DFT results

| Formula | Symmetry | Method | Result |
|---|---|---|---|
| PSOF7 | P1 | r2SCAN+D4 | mass per unit volume 2.43 g/cm^3; ΔE vs. competing phases 20 meV/atom |
| Ti4TaSi3 | I4/mcm | DFT (r2SCAN) | mass per unit volume 6.12 g/cm^3; ΔE vs. competing phases 37 meV/atom; energy of cohesion 5.83 eV atom⁻¹; Fermi-level density of states 0.71 per eV per atom |
| RbF·H2O | Pnma | G0W0 with spin-orbit coupling | calculated bandgap energy 10.0 eV |
| Rh4CdSbAs2 | P4/mmm | DFT (PBE) | mass per unit volume 9.18 g/cm^3; ΔE vs. competing phases 84 meV/atom; energy of cohesion 4.36 eV atom⁻¹; Fermi-level density of states 0.50 per eV per atom |
| SrCdSn | P6_3mc | DFT (r2SCAN) | incompressibility 41 GPa |
| TiPtAs | Pnma | DFT (r2SCAN) | E_f -0.8 eV atom⁻¹ |
| SnNbSe2 | P-6m2 | DFT (r2SCAN) | net spin moment 0.0 Bohr magnetons per atom |
| CoZn2Ga2 | Pn-3m | DFT (r2SCAN) | E_f -0.1 eV atom⁻¹ |
| K2Np4O13 | I4/mmm | DFT (r2SCAN) | mass per unit volume 7.05 g/cm^3; energy of cohesion 5.76 eV atom⁻¹ |
| TaCoP | Pnma | DFT (LDA) | net spin moment 0.0 Bohr magnetons per atom |
| Tl2Hg2Se3S | P1 | r2SCAN+rVV10 | B 25 GPa; shear modulus of elasticity 12 GPa; Young modulus 30 GPa |
| Li3B2Cl9 | P-1 | r2SCAN+rVV10 | volume per atom 21 Å^3/atom |
| CePtSb | P6_3mc | DFT (PBE) | maximum local magnetic moment 0.89 Bohr magnetons; spontaneous magnetization 0.16 T; modulus of the electron spin polarization P(EF) 95 %; min(E_non-FM) − EFM 4 meV per magnetic atom |
| selenium disulfide (SeS2) | C2 | HSE06+D3 | calculated smallest direct band-gap energy Eg,dir 2.86 eV; mass per unit volume 3.23 g/cm^3; ΔE vs. competing phases 48 meV/atom |
| PbBiO4 | P312 | DFT (r2SCAN) | mass per unit volume 8.65 g/cm^3; ΔE vs. competing phases 97 meV/atom; energy of cohesion 3.68 eV atom⁻¹; Fermi-level density of states 0.28 per eV per atom |
| LuMnGa | P-62m | DFT (r2SCAN) | calculated bandgap energy 0.0 eV |